According to HSE, a missing germanium atom near the interface of pseudomorphic Si0.5Ge0.5 on Si(001) (d = 2.1 Å from interface 1 into Si0.5Ge0.5, NN: 4 Si) (remark: one site in one model; a nearby site is lower; a lower state of another sort isn't counted; this method missed its lab check) has a position of the vertical 0 → -1 level above the top of the valence band of Si0.5Ge0.5 of 0.55 eV, an E_relax after vertical transition (0 → -1) of 0.19 eV, a position of the vertical -1 → 0 level above the top of the valence band of Si0.5Ge0.5 of 0.18 eV, an E_relax after vertical transition (-1 → 0) of 0.18 eV and a ΔQ (0/-1) of 3.0 amu^½ Å.